{"formula": "heavily Sn-doped Si₃Ge (P-4m2) with 0.694% substitution on the Si sublattice (2.5×10²⁰ cm⁻³)", "case": "ordered alloy, periodic array of neutral dopants, site beside 2 Si and 2 Ge, at the undoped r2SCAN lattice, site symmetry mm2, no spin-orbit coupling", "xc": "r2SCAN meta-GGA", "remark": "not checked against measurements; another form is close in energy, and other methods may prefer it", "band velocity relative to the undoped band's (corrected for the array's band folding, conduction band, at the level that one electron per dopant would reach)": 1, "spectral weight kept by the unfolded band (conduction band, at the level that one electron per dopant would reach) [%]": 100, "share of the band on Sn (conduction band, at the level that one electron per dopant would reach) [%]": 0.6, "share of the band on the replaced atom before doping (conduction band, at the level that one electron per dopant would reach) [%]": 0.5}
{"formula": "Cu", "sg": "Fm-3m", "case": "free-standing 0.54 nm thick (100) film, 3 atomic layers", "xc": "r2SCAN meta-GGA", "remark": "not checked against measurements", "excess energy over the bulk crystal (0 K) [eV/atom]": 0.457, "excess energy per nominal surface area (0 K) [J/m²]": 1.72}
{"formula": "initially bare amorphous InGaZnO4, after adsorbing 6.0 HCl per nm²", "case": "removal of one surface atom as H2O(g), 1.16 nm² cell", "xc": "r2SCAN+rVV10", "remark": "not checked against measurements; a rebuilt layer, which a real surface needn't reach; an upper bound; one patch of a glass that a learned potential made", "removal energy (at the easiest site found, with any ligands taken from the surface) [eV]": 1.16}
{"formula": "bare C54-TiSi2(001)", "case": "surface Ti atom (bonded to 8 Si, and to Cl of the adsorbate; 0.1 Å above the adsorbate-free surface's top heavy atom; one of 2 alike) beside intact adsorbed TaCl5, coverage 0.64 per nm²", "xc": "PBEsol ΔSCF on r2SCAN+rVV10 geometries", "remark": "its lab check passed, but had no case like this; the thin slab distorts; the surface is metastable, as it has a lower form; at best metastable, as a reacted form is lower", "core-level Ti 2p3/2 binding-energy shift (relative to the substrate's own line) [eV]": 0.65}
{"formula": "gas-phase reaction [YBr3]2 → 2 YBr3", "xc": "ωB97M-V//PBE0-D3(BJ)", "remark": "not checked against measurements", "dissociation enthalpy at 298 K [kJ/mol]": 201.3, "Gibbs energy of reaction at 298 K and 1 bar [kJ/mol]": 149, "Gibbs energy of reaction at 500 K and 1 bar [kJ/mol]": 110, "Gibbs energy of reaction at 700 K and 1 bar [kJ/mol]": 71}
{"formula": "unsupported 6-cation-layer ZrO₂ (001) slab cleaved from the monoclinic P21/c phase", "case": "adsorbate density 2 HCl/27 Å² on each face", "xc": "r2SCAN+rVV10", "remark": "not checked against measurements", "spacing between cation layers 1 and 2 (counted from the surface, mean of both faces) [Å]": 2.648, "spacing between cation layers 2 and 3 (counted from the surface, mean of both faces) [Å]": 2.641, "spacing between cation layers 3 and 4 (counted from the surface, mean of both faces) [Å]": 2.638}
{"formula": "bare, unpassivated (10-10) AlN", "case": "surface Al atom (bonded to 3 N, and to O of the adsorbate; 0.1 Å below the adsorbate-free surface's top heavy atom) beside intact adsorbed MeOH, coverage = 1.08/nm2", "xc": "r2SCAN ΔSCF on r2SCAN+rVV10 geometries", "remark": "its lab check passed, but had no case like this; at best metastable, as a reacted form is lower", "core-level Al 2p3/2 binding-energy shift (relative to the substrate's own line) [eV]": 0.64, "initial-state part of the Al 2p3/2 shift (relative to the substrate's own line) [eV]": 0.38, "final-state (screening) part of the Al 2p3/2 shift (relative to the substrate's own line) [eV]": 0.26}
{"formula": "amorphous TiO₂ surface with an OH density of 4.1 nm⁻²", "case": "reaction O-H* + Ru(EtCp)2 → O-Ru(EtCp)* + EtCpH (Ru(EtCp)2 = bis(ethylcyclopentadienyl)ruthenium) at a full inhibitor layer of bis(dimethylamino)dimethylsilane (bound by SiMe2(NMe2)2 + H* → SiC4H12N* + C2H7N; 2.0 per nm²), less one molecule per cell,, 1.46 nm² periodic slab model", "xc": "HSE06-D3(BJ)//r2SCAN+rVV10", "remark": "not checked against measurements; one patch of a glass that a learned potential made", "reaction energy (from the separated reactants to the adsorbed products) [eV]": 0.16, "reaction energy (from the separated reactants to the separated products) [eV]": 1.57}
{"formula": "hydroxylated monoclinic HfO2(-111), with 2.3 terminal OH and 2.3 bridging OH per nm²", "case": "surface O atom (bonded to 2 Hf, and to C of the adsorbate; 0.8 Å below the adsorbate-free surface's top heavy atom) beside intact adsorbed CF3COOH, coverage 0.76 per nm²", "xc": "HSE06 ΔSCF on r2SCAN+rVV10 geometries", "remark": "its lab check passed, but had no case like this; at best metastable, as a reacted form is lower; a bond of the surface opens", "core-level O 1s binding energy (from the vacuum level of the adsorbate-free surface, calibrated to one measured line) [eV]": 536.82, "core-level O 1s binding-energy shift (relative to the substrate's own line) [eV]": 1.62}
{"formula": "gaseous BCl(OEt)", "case": "name: chloro(ethoxo)boron", "xc": "binary-encounter-Bethe (BEB) theory on Hartree-Fock orbitals with an ωB97M-V threshold", "remark": "not checked against measurements", "peak total electron-impact ionization cross section [Å²]": 11.3, "electron energy at the peak of the ionization cross section [eV]": 78}
{"formula": "bare Mo(110) surface", "case": "reaction MoCp2H2 → MoH(C5H5)2* + H* (MoCp2H2 = bis(cyclopentadienyl)dihydridomolybdenum) at a full inhibitor layer of acetic acid (bound by AcOH → C2H3O* + O* + ½ H2; 3.9 per nm²), less one molecule per cell,, 1.54 nm² periodic slab model", "xc": "r2SCAN+rVV10", "remark": "an unconfirmed saddle; the inhibitors move aside, over an unknown barrier", "Bader charge of the reacting H atom at the transition state [e]": -0.36}
{"formula": "O⁻ formation from gas-phase GeO by electron attachment with loss of atomic Ge", "xc": "PBE0-D3(BJ)//ωB97X-D3(BJ)", "remark": "not checked against measurements; an atom's spin-orbit lowering may be too small", "thermochemical threshold energy at 0 K [eV]": 5.09}
{"formula": "α-cristobalite SiO₂(101) at a surface fluorine density of 4.9 nm⁻²", "case": "reaction Si* + F* + Hhfac(g) → Si(hfac)* + HF(g) at a top Si atom (originally bonded to 3 O and 1 F), in-plane supercell area: 1.63 nm2", "xc": "ωB97M-V//r2SCAN+rVV10", "remark": "not checked against measurements", "reaction energy of the ligand's uptake [eV]": 0.48}
{"formula": "amorphous Ta2O5 with 4.7 OH per nm²", "case": "etch step *Ta + *OH + HF(g) → *Ta-F + H2O(g) (HF turning OH into H2O), at a site with one Ta that starts bonded to O at 1.88, O at 1.93, O at 1.98, O at 2.01, O at 2.02 and O at 2.14 Å, 1.27 nm² cell", "xc": "r2SCAN+rVV10", "remark": "one patch of a glass that a learned potential made; the saddle covers only a later part of the step; the surface is metastable, as it has a lower form", "Ta-F distance at the transition state (a bond that the reaction forms) [Å]": 2.62, "O-H distance at the transition state (a bond that the reaction forms) [Å]": 1.20, "F-H distance at the transition state (a bond that the reaction breaks) [Å]": 1.12, "O-Ta distance at the transition state (a bond that the reaction breaks) [Å]": 2.08}
{"formula": "pristine Ru(0001)", "case": "Si atom (bonded to 3 Ru of the surface) of reacted SiH2I2 (split into Si (on Ru), 2 × H (on Ru) and 2 × I (on Ru)), coverage = 0.99/nm2", "xc": "PBEsol ΔSCF on r2SCAN+rVV10 geometries", "remark": "not checked against measurements; other products may be lower", "core-level Si 2p3/2 binding-energy shift (relative to Si bonded to 2 H and 2 I in gaseous SiH2I2, after adding the adsorbate-free surface's work function) [eV]": -4.08}
{"formula": "β-Si₃N₄", "sg": "#176", "case": "Si vacancy, charge -4, atom: N with 2 Si at 1.58 to 1.59 Å, 1.6 Å from the defect", "xc": "r2SCAN meta-GGA", "Bader charge of N (ground state) [e]": -2.22, "change in the Bader charge of N (from the perfect crystal) [e]": 0.09}